Simulation summary

- monoclinic HfO2 (P21/c), vacancy of Hf next to a vacancy of O, charge -1, spin 1/2, on the O site with 3 Hf at a mean 2.08 Å, about C1 symmetry: HSE06 hybrid DFT (remark: this charge is never the stable one) net unpaired spin on all hafnium atoms combined -0.02 electrons, net unpaired spin on all oxygen atoms combined 1.02 electrons